Calculated properties

| crystal | space group | system | method | remark | result |
|---|---|---|---|---|---|
| Si(001)-(2×1), bare except at the reaction site | - | reaction CH3* + H* → CH4(g) (recombinative desorption) at facing atoms of two dimer rows (Ge-CH3 and Ge-H), 2.36 nm² cell | rev-vdW-DF2//r²SCAN+rVV10 | r2SCAN+rVV10 missed its lab check on barriers; a bare dimer is flat rather than buckled in some state; a state with two lone dangling bonds may have a lower, spin-polarized form | activation energy barrier (Ea) 1.97 eV |
| amorphous HfO2/amorphous InGaZnO4 heterostructure | - | O atom (bonded to 1 H at 0.97 Å, 1 Zn at 2.04 Å and 2 In at 2.12 to 2.32 Å; bonded to the added H; 5.4 Å into the amorphous InGaZnO4 from the interface) at interstitial H (charge +1; 5.8 Å into the amorphous InGaZnO4 from the interface) in a stack | HSE06 | one small model of the interface | ground-state IAO charge of O -0.85 e |
| clean Pt(111) | - | ordered monolayer of the phosphonic acid C11H25O3P (R-PO(OH)2 → RPO3H* + ½ H2, R = undecyl), 5 molecules per nm², 1 per cell | BEEF-vdW on rev-vdW-DF2 geometries | this kind of calculation missed its lab check; such changes were mostly too negative; includes a rearrangement of the surface | ΔΦ -2.07 eV |
| gas-phase dissociative electron attachment e⁻ + GaCp3 → GaCp2⁻ (rearranged) + Cp | - | - | ωB97M-V//ωB97X-D3(BJ) | not checked against measurements | thermodynamic threshold (T = 0 K) -0.26 eV |
| 4H-SiC | - | Si-site vanadium paired with Si-site Sc, in its lowest form at each charge | HSE06 | not checked against measurements | min eig(Pij), elastic dipole tensor, q = -1, EF − E_VBM = 0 (positive for expansion) 17.3 eV; middle eigenvalue of the elastic dipole tensor, charge state -1, EF at the valence band maximum (positive for lattice expansion) 18.6 eV; maximum principal elastic dipole, charge -1, EF − E_VBM = 0 (positive for expansion) 22.9 eV |
| dissociation of adsorbed Rh(cod)(Cp) into adsorbed Rh(cyclo[CCH2CH2CHCHCH2CH2CH])(Cp) and adsorbed H on Rh(100) | - | cod: 1,5-cyclooctadiene | optB88-vdW//rev-vdW-DF2 | this method puts whole depositions too far uphill; an adsorbate's ring lies on the surface, and has nearly left its metal | reaction energy E_rxn, non-interacting separate adsorbates -1.94 eV |
| Co in place of Ru at the Σ = 9 (221) symmetric tilt grain boundary (tilt axis [1-10]) in CsCl-type RuAl | - | one solute atom per 0.80 nm² | RPBE | not checked against measurements; the fracture surfaces are metastable | change in Griffith work of interfacial separation per solute atom (Rice-Wang, negative if embrittling), solute at the energetically preferred site on either fracture surface -0.76 eV |
| amorphous oxide of In and Zn in the atomic ratio 5:1 | - | O atom (bonded to 4 In at 2.14 to 2.22 Å) (the lower in coupling of 2 such), defect-free, quenched sample 3 | HSE06 on r²SCAN geometries | such values missed their lab check; a learned potential made the glass | electric quadrupole coupling constant C_Q of the O-17 nucleus -1.96 MHz |
| Hf-O bond-breaking step in the wet etch of HfF3-OSi(OH)3 (cluster model of Hf silicate) by aqueous HF with H3O⁺ | - | 3 further explicit waters, etchant at 1 mol/L, its parts already together, a path on which the metal first binds the new group | ωB97M-V/SMD//B3LYP-D4 | this method missed its lab check; the change with temperature is unreliable; B3LYP-D4 and ωB97M-V disagree, so the saddle may be misplaced; the metal has fewer neighbors than in many solids, so may react far more easily than its film; the metal may hold too few waters; ωB97M-V's barriers on metals are below measured ones; forms with a further bridge, which can be much lower, were left out | Gibbs free energy barrier at 80 °C (largest rise from the reactants or any preceding minimum) 26.3 kJ/mol; base-10 logarithm of the per-bond Eyring rate in s⁻¹ at 80 °C and a pre-associated etchant concentration of 1 mol L⁻¹ 9.0 |
| HfO2/SiO2 on Si0.75Ge0.25(001) pseudomorphically strained to Si | - | Si atom (bonded to 2 H at 1.48 to 1.49 Å, 1 O at 1.64 Å and 1 Ge at 2.38 Å; bonded to the added H; 0.2 Å into the amorphous SiO2 from the Si0.75Ge0.25/SiO2 interface at the channel's lower face) at interstitial H (charge 0; spin moment 1 μB; 1.4 Å into the amorphous SiO2 from the Si0.75Ge0.25/SiO2 interface at the channel's lower face) in a stack | PBEsol ΔSCF on HSE06 geometries | atoms' shifts narrowly missed their lab check; one small model of the interface; the alloy is an ordered stand-in; the mean of any spin-split line; the frozen core made Si's shifts 12% too large in test molecules | Si 2p core-level shift relative to the same atom in the defect-free structure 0.05 eV |
| aqueous conversion of [Cd(C3H3O4)(H2O)5]⁺ (octahedral, singlet, ligand bound by 1 carboxyl O, protonated at carboxyl O) to [Cd(C3H3O4)(H2O)6]⁺ (pentagonal bipyramidal, singlet, ligand bound by 1 carboxyl O, protonated at carboxyl O) | - | balanced by liquid water; ligand, in any protonation state: malonate | r²SCAN-D4/SMD//B3LYP-D4 with no outer waters | not checked against measurements | standard-state Gibbs free energy change (25 °C) 18.4 kJ/mol |
| amorphous oxide of In and Zn in the atomic ratio 1:5 | - | H atom (of a hydroxyl; nearest O at 0.982 and 1.91 Å; its O has Zn at 2.07 Å (which has 4 O), Zn at 2.10 Å (4 O), In at 2.20 Å (5 O)) at interstitial H (charge -1; as a hydroxyl; nearest metals Zn at 2.3 Å, Zn at 2.3 Å, Zn at 2.6 Å, In at 2.6 Å and In at 2.6 Å) | HSE06 on r²SCAN geometries | such values missed their lab check, which had only other elements; a learned potential made the glass; metals trap two of the electrons, and in HSE06 such forms are almost never as stable as charge +1 | ²H C_Q 0.245 MHz; quadrupolar asymmetry 0.03 |
| single Cd atom on freestanding pristine monolayer HfS2 in the 1T phase | - | where it lands, in a periodic sheet of 48 atoms | r²SCAN+rVV10 | - | highest occupied level relative to vacuum on the atom side -5.63 eV; LUMO energy relative to the vacuum level on the atom's side -5.04 eV |
| glassy GeO2 | - | one HF molecule, at one cell's lowest site, centred 2.44 Å from the nearest atom of the undisturbed glass, closest contact H to O 1.61 Å | r²SCAN on r²SCAN+rVV10 geometries | not checked against measurements; a learned potential made the glass | solution energy (relative to the free gas, negative if bound) -0.50 eV |
| monoclinic ZrO2 | - | O-site C (C_{O}), on the O site with 4 Zr neighbours at a mean 2.21 Å, net spin 1 μB at charge -1 and 0 μB at charge -2 | DD-r²SCAN | one charge is never the lowest (negative U); the host also self-traps holes; such values missed their lab check | vertical photoluminescence energy for hole capture at charge -2 2.30 eV; vertical optical transition energy for hole ionization at q = -1 4.22 eV |
| β-Si3N4 | P63/m | Hf on Si's site next to P on Si's site, in its lowest form at each charge | DD-r²SCAN | its two charges lie on unlike sites or axes; not checked against measurements | transition level ε(1+/1-) measured from the VBM 4.35 eV; pressure coefficient of ε(+1/-1) − EV 12 meV/GPa; rate of change with pressure of EC − ET for the (+1/-1) level 2 meV/GPa |
| aqueous cleavage of the Si-Si bond of SiH(OSiH3)(SiH3)-SiH3 (a cluster model of silicon's native oxide) by water (helped by NH3) | - | 3 further explicit waters, etchant at 1 mol/L, associative path | r²SCAN-D4/SMD//B3LYP-D4 | this method missed its lab check; the change with temperature is unreliable | common logarithm of the transition-state theory (TST) rate per bond per second in 1 molar etchant at 80 °C 3.7 |
| metathesis reaction PtF6 + Ga(CH3)3 → Pt(CH3)F5 + Ga(CH3)2F in the gas phase | - | - | transition-state theory with Eckart tunneling on PBE0-D3(BJ)//ωB97X-D3(BJ) | not checked against measurements; in ωB97M-V at 300 °C it's limited by collisions, so only an upper bound; a far lower saddle may exist; overstated, as the saddle lies below the reactants; strong spin-orbit coupling is left out | log10 of the high-pressure-limit rate constant (cm³ molecule⁻¹ s⁻¹) at 100 °C -9.6; log10 of the high-pressure-limit rate constant (cm³ molecule⁻¹ s⁻¹) at 200 °C -9.6; log10 of the high-pressure-limit rate constant (cm³ molecule⁻¹ s⁻¹) at 300 °C -9.5; log10 of the high-pressure-limit rate constant (cm³ molecule⁻¹ s⁻¹) at 400 °C -9.5 |
| N2H4* dissociation to NH2NH* + H* on NH/Ir(211) with 9.1 NH species/nm² | - | 1.09 nm² cell | harmonic transition-state theory on r²SCAN+rVV10//rev-vdW-DF2 | the same calculation in rev-vdW-DF2 missed its lab check on clean surfaces' barriers; the layer rearranges into a higher form than its reference, and a lower one may exist | 200 °C forward rate constant, log10(k/s⁻¹) 0.1; 300 °C forward rate constant, log10(k/s⁻¹) 2.5; 400 °C forward rate constant, log10(k/s⁻¹) 4.2; log₁₀(k_−1/s⁻¹), reverse step, per site with θ = 1 for each reacting adsorbate, T = 300 °C 4.1 |
| (101) surface of α-cristobalite SiO2 with 4.9 Q³ silanols/nm² | - | band of the O-H stretch of hydrogen-bonded OH bonded to Hf and Si (one mode per cell) at the reacting site before the step O-HfCl3* + H → O-HfCl2* + HCl (earlier: HfCl4 binds at O-H and loses Cl as HCl), 1.6 nm² cell | r²SCAN+rVV10 | - | mean internuclear distance r of the bonds taking part in the stretch 0.978 Å; Cartesian interatomic force constant along the bond 42.9 eV/Å²; H···O hydrogen-bond length 2.15 Å |
| metathesis reaction MoH(O)2F + SiH4 → MoH2(O)2 + SiH3F in the gas phase | - | - | PBE0-D3(BJ)//ωB97X-D3(BJ) | not checked against measurements | enthalpy of the singlet transition state relative to the separated reactants at 298 K 56.9 kJ/mol |
| gas-phase oxidative addition MoCp2 + GeH4 → MoH(GeH3)Cp2 | - | - | r²SCAN-D4//ωB97X-D3(BJ) | the same calculation in ωB97M-V missed its lab check on transition metals' reaction enthalpies | reaction enthalpy ΔHr (298 K) -149.9 kJ/mol |
| amorphous multicomponent oxide with In, Ga and Zn cations in a mole ratio of 5:1:6 | - | Zn atom (bonded to 4 O; 3.03 Å from the defect) at an O vacancy (charge +2; the missing O was bonded to 4 Zn; nearest metals Zn at 2.5 Å, Zn at 2.6 Å, Zn at 2.6 Å, Zn at 2.9 Å and Zn at 3.0 Å) | HSE06 on r²SCAN geometries | such values missed their lab check; a learned potential made the glass | zinc-67 quadrupolar coupling C_Q 31.3 MHz |
| amorphous oxide of Ga and Zn in the atomic ratio 1:2 | - | Zn atom (bonded to 4 O at 1.91 to 2.12 Å) (the lower in coupling of 2 such), defect-free, quenched sample 7 | HSE06 on r²SCAN geometries | such values missed their lab check; a learned potential made the glass | zinc-67 quadrupolar coupling C_Q -25.1 MHz |
| otherwise H-terminated AlN(0001) | - | reaction Ga(C2H5)3(g) + NH2* → NH(Ga(C2H5)2)* + C2H6(g) (exchange with a surface group; the two bonds swap partners) at a surface Al atom, H on three top atoms in four, a neighbouring Al bears H, 1.00 nm² cell | RPBE//r²SCAN+rVV10 | not checked against measurements; the surface rearranged as it relaxed | E(separated products) − E(separated reactants) -0.26 eV; energy of reaction from isolated reactants to adsorbed products, before any product desorbs -0.07 eV; energy cost of desorbing the gaseous product from the surface -0.19 eV |
| HfB2 | P6/mmm, #191 | interstitial Zn (Zn_{i}) diffusion | r2SCAN | - | net Bader charge of the Zn atom in the transition state -0.39 e; Zn magnetic moment at the saddle point 0 Bohr magnetons; saddle-point relaxation volume 21.0 Å³; shortest Zn-B interatomic distance at the saddle point 1.76 Å; shortest Zn-Hf interatomic distance at the saddle point 2.27 Å |
| an interstitial O2 molecule in amorphous In-Ga-Zn oxide (In:Ga:Zn = 1:3:2) | - | - | r2SCAN | a learned potential made the glass; not checked against measurements; it may sooner change its charge at most sites; a lower hop is often missed; one hop doesn't show how mobile it is; the sites that gave a value needn't be typical | standard deviation across sites next to voids of the minimum single-jump diffusion barrier of O2 (q = 0) 1.10 eV |
| perovskite (CaTiO3)_8 containing 1 substitutional Cd at Ca positions | - | stress-free, space group Pm, pseudocubic axes a ≤ b ≤ c | r²SCAN+rVV10 | not checked against measurements; the perovskite cell's tilts and polarity may come from its cation order | average bond angle at the anions bridging octahedra 153.4 deg; maximum lattice angle deviation from 90° 1.0 deg |
| O dangling bond (backed by one Si) with added CH3 near the interface of SiO2 on Si0.75Ge0.25(001) strained to Si | - | 5.4 Å into the amorphous SiO2 from interface 1 | r2SCAN | one site in one model; this method missed its lab check | C-H bond length, charge state 0 1.090 Å; harmonic C-H stretch wavenumber, charge state 0 3076 cm-1; anharmonic C–H stretching frequency, charge state 0 2953 cm-1; harmonic ν(C-D) at q = 0 2258 cm-1; anharmonic C-D stretching frequency, charge state 0 2192 cm-1 |
| splitting of chemisorbed CH2CHNCH into adsorbed CHCHNCH and a hydrogen adatom on Al-terminated NiAl(100) | - | - | harmonic transition-state theory on rev-vdW-DF2 | this method missed its lab check on barriers | 200 °C forward rate constant, log10(k/s⁻¹) 7.1; 300 °C forward rate constant, log10(k/s⁻¹) 8.2; 400 °C forward rate constant, log10(k/s⁻¹) 9.0; log₁₀(k_−1/s⁻¹), reverse step, per site with θ = 1 for each reacting adsorbate, T = 300 °C 4.0 |
| theta-Al2O3 | - | Al-site Hf paired with Al-site Ga (Hf_{Al}–Ga_{Al}), charge 0, spin 1/2, on the Al site with 4 O at a mean 1.77 Å and the Al site with 6 O at a mean 1.93 Å, about C1 symmetry, nucleus: O with 2 Al at 1.76 to 1.80 Å and 1 Ga at 1.87 Å, 3.24 Å from the atom with the most spin | r²SCAN on HSE06 geometries | this charge is never the stable one | ¹⁷O quadrupole coupling constant 4.10 MHz; spin-up minus spin-down electron count in the atom's Voronoi cell 0.116 electrons |
| a Si dangling bond (backed by two Si and one O) with added OH near the interface of HfSiO4 on Si(001) | - | 0.7 Å into the Si from interface 1, the upper (001) face of Si against HfSiO4 | r2SCAN | one site in one model; the site was built around H, so may be tight; a lower structure may be missing; not checked against measurements | passivation reaction energy (negative = exothermic) with O2 and H2 molecules as reservoirs, EF at mid-gap of Si -4.57 eV; passivation reaction energy ΔEr (products minus reactants, H2O source, 1/2 H2 by-product, EF at mid-gap of Si) -2.09 eV |